First-principles data

Calculations on Pb substituting for Al in In3AlPAs3 (Pm) (1 in 4) with vdW-DF-cx (remark: doubtful: it includes the strain energy of another functional's geometry) yield a ΔE$_{sub}$ of 1.57 eV.

Calculations on Cd substituting for V in A15 V3Pd (Pm-3n) (1 in 24) with MACE-MPA-0 (machine-learned potential) yield a ΔE$_{sub}$ of 1.09 eV.

With TM, we obtain for Bi$_{\mathrm{Si}}$ in Ir$_{3}$Si (I4/mcm, No. 140) (substituted fraction x = 1/8) (remark: doubtful: it includes the strain energy of another functional's geometry) a ΔE$_{sub}$ of 4.15 eV.

Calculations on Ga substituting for Si (site 3 of 3) in Sc2CoPt3Si4 (P-4m2) (1 in 16) with DFT-PBEsol yield a ΔE$_{sub}$ of 0.97 eV.

With PET-OMat-S (machine-learned potential), we obtain for Ti$_{\mathrm{Zr}}$ in CaY$_{2}$ZrP$_{4}$ (P2/m, No. 10) (substituted fraction x = 1/4) a ΔE$_{sub}$ of 1.26 eV.

With MACE-MPA-0 (machine-learned potential), we obtain for B$_{\mathrm{Al}}$ in NiAs-type AlAs (substituted fraction x = 1/18) a ΔE$_{sub}$ of 2.38 eV.

With rev-vdW-DF2, we obtain for Cd$_{\mathrm{Hg}}$ in HHgOF (P2$_{1}$2$_{1}$2$_{1}$, No. 19) (substituted fraction x = 1/8) (remark: doubtful: it includes the strain energy of another functional's geometry) a ΔE$_{sub}$ of -2.09 eV.

With DFT-HSE06, we obtain for Pt$_{\mathrm{Ni}}$ (site 1 of 2) in Ni$_{6}$CuGe (P$\bar{6}$m2, No. 187) (substituted fraction x = 1/18) (remark: doubtful: it includes the strain energy of another functional's geometry) a ΔE$_{sub}$ of -1.25 eV.

With BEEF-vdW, we obtain for Na substituting for Ta (site 2 of 2) in 4Hb-TaS2 (P63/mmc) (1 in 12) a ΔE$_{sub}$ of 3.23 eV.

With DFT-PBEsol, we obtain for Fe substituting for Mn in MnNi3 (P63/mmc) (1 in 6) a ΔE$_{sub}$ of -0.13 eV.

With DFT-PBEsol, we obtain for Si substituting for Ga (site 3 of 6) in Ga6PAs5 (Pm) (1 in 12) (remark: doubtful) a ΔE$_{sub}$ of 1.20 eV.

With OFR2, we obtain for Ta substituting for Ti in half-Heusler TiPtGe (F-43m) (1 in 8) a ΔE$_{sub}$ of 1.88 eV.

With DFT-HSE06, we obtain for Th$_{\mathrm{Ce}}$ in CsCeCuS$_{3}$ (Cmcm, No. 63) (substituted fraction x = 1/6) (remark: doubtful: it includes the strain energy of another functional's geometry) a ΔE$_{sub}$ of -0.35 eV.

With DFT-PBEsol, we obtain for Zn substituting for Si in FeSi (Pm-3m) (1 in 16) a ΔE$_{sub}$ of 0.89 eV.

Calculations on Zn$_{\mathrm{Bi}}$ in Bi$_{2}$Si$_{3}$O$_{9}$ (P6$_{3}$/m, No. 176) (substituted fraction x = 1/4) with MACE-MPA-0+D3(BJ) (machine-learned potential) yield a ΔE$_{sub}$ of 2.46 eV.

Calculations on Sc$_{\mathrm{Zr}}$ (14-fold site) in Zr$_{5}$Al$_{2}$Sn (Fmmm, No. 69) (substituted fraction x = 1/20) with DFT-HSE06 yield a ΔE$_{sub}$ of 0.03 eV.

Calculations on B$_{\mathrm{Li}}$ in ferroelectric LiNbO$_{3}$ (R3c, No. 161) (substituted fraction x = 1/8) with DFT-HSE06 (remark: doubtful: it includes the strain energy of another functional's geometry) yield a ΔE$_{sub}$ of 3.77 eV.

With MACE-MPA-0 (machine-learned potential), we obtain for Se$_{\mathrm{P}}$ in ordered Ga$_{1.5}$Al$_{1.5}$N$_{2}$P (P$\bar{4}$m2, No. 115) (substituted fraction x = 1/8) a ΔE$_{sub}$ of -0.16 eV.

With DFT-PBEsol, we obtain for Al$_{\mathrm{Co}}$ in MgLa$_{2}$Co$_{2}$ (P4/mbm, No. 127) (substituted fraction x = 1/12) (remark: doubtful: the cells may be in different spin or electronic states, so their differences needn't come from the stated change) a ΔE$_{sub}$ of -0.54 eV.

Calculations on N$_{\mathrm{Se}}$ (next to 1 Ag, 2 Sc and 1 Zr) in ScAgZrSe$_{4}$ (Imma, No. 74) (substituted fraction x = 1/32) with DFT-PBEsol yield a ΔE$_{sub}$ of 1.02 eV.

Calculations on Sb$_{\mathrm{Se}}$ in Cd$_{2}$SnSe$_{4}$ (I$\bar{4}$2m, No. 121) (substituted fraction x = 1/20) with DFT-r2SCAN yield a ΔE$_{sub}$ of 1.85 eV.

Calculations on Se substituting for Ag in AgNCO (P21/m) (1 in 8) with DFT-r2SCAN (remark: doubtful: it includes the strain energy of another functional's geometry) yield a ΔE$_{sub}$ of 1.81 eV.

Calculations on Zn substituting for Al in Ga3AlPAs3 (Pmm2) (1 in 4) with r2SCAN+SOC (remark: doubtful) yield a ΔE$_{sub}$ of 1.14 eV.

With DFT-r2SCAN, we obtain for I$_{\mathrm{Te}}$ in ScTeS (Cmcm, No. 63) (substituted fraction x = 1/12) a ΔE$_{sub}$ of -0.12 eV.

Calculations on Mn$_{\mathrm{Ti}}$ in ordered Zr$_{0.5}$Ti$_{0.5}$As (P6$_{3}$mc, No. 186) (substituted fraction x = 1/8) with DFT-HSE06 (remark: doubtful: it includes the strain energy of another functional's geometry) yield a ΔE$_{sub}$ of 1.46 eV.

With SevenNet-l3i5 (machine-learned potential), we obtain for Ti$_{\mathrm{Sc}}$ in Heusler ScPd$_{2}$Sn (Fm$\bar{3}$m, No. 225) (substituted fraction x = 1/8) a ΔE$_{sub}$ of 0.88 eV.

With MACE-MPA-0 (machine-learned potential), we obtain for Br$_{\mathrm{O}}$ (site 3 of 3) in Sr$_{2}$SnO$_{4}$ (P4$_{2}$/ncm, No. 138) (substituted fraction x = 1/16) a ΔE$_{sub}$ of 2.95 eV.

Calculations on Cd substituting for Pb (3-fold site) in Pb3O4 (P42/mbc) (1 in 12) with DFT-r2SCAN yield a ΔE$_{sub}$ of 0.83 eV.

With PET-OMat-S (machine-learned potential), we obtain for S$_{\mathrm{Se}}$ in La$_{2}$AsSe (P4/mmm, No. 123) (substituted fraction x = 1/8) a ΔE$_{sub}$ of -0.26 eV.

With DFT-HSE06, we obtain for Mo$_{\mathrm{Nb}}$ (site 1 of 2) in Nb$_{3}$Ni$_{5}$Sb$_{5}$ (P1, No. 1) (substituted fraction x = 1/6) a ΔE$_{sub}$ of 1.81 eV.

Calculations on As$_{\mathrm{Se}}$ in InSbSe$_{2}$ (R$\bar{3}$m, No. 166) (substituted fraction x = 1/14) with DFT (LDA) (remark: doubtful: it includes the strain energy of another functional's geometry) yield a ΔE$_{sub}$ of 0.48 eV.

Calculations on Ge$_{\mathrm{C}}$ (site 3 of 3) in Cu$_{2}$C$_{3}$S$_{3}$ (P$\bar{1}$, No. 2) (substituted fraction x = 1/12) with DFT-HSE06 (remark: doubtful: it includes the strain energy of another functional's geometry) yield a ΔE$_{sub}$ of 2.40 eV.